Calculations on the reaction [CH3O]* + Ru(tmm)(CO)3 → [CH3O]Ru(tmm)(CO)2* + CO (Ru(tmm)(CO)3 = tricarbonyl(trimethylenemethane)ruthenium) at a full inhibitor layer of trimethoxy(phenyl)silane (bound by SiPh(OMe)3 → SiC8H11O2* + CH3O*; 1.1 per nm²) on bare TiN(100) (1.78 nm² cell) with optB88-vdW//r2SCAN+rVV10 (remark: not checked against measurements) yield a reaction energy with the products still adsorbed, referenced to the separated reactants of -0.10 eV and a ΔE<sub>r</sub> for non-interacting reactants going to non-interacting products of 0.55 eV. Calculations on the reaction WOCl4 → WOCl4* (between the inhibitors) at a full inhibitor layer of butanethiol (bound by BuSH → C4H9S* + ½ H2; 6.1 per nm²), less one molecule per cell, on clean W(110) (1.48 nm² cell) with r2SCAN+rVV10 (remark: not checked against measurements; a lower path may exist; its electronic state is in doubt; the inhibitors move aside, over an unknown barrier; the reference layer relaxed to a lower form; the top may be a constrained point on the way into the layer) yield an apparent activation energy relative to the separated reactants of -1.42 eV.